- ferroelectric orthorhombic HfO₂, titanium-oxygen pair (Ti_Hf–Oᵢ), -1 charge state, S = 1/2, symmetry close to C1: PBEsol on HSE06 geometries (remark: this charge is never the stable one; the electron may be partly the host's own) total spin-up minus spin-down population of the Hf atoms 0.01 electrons, total spin-up minus spin-down population of the O atoms 1.01 electrons, total spin-up minus spin-down population of the Ti atoms -0.01 electrons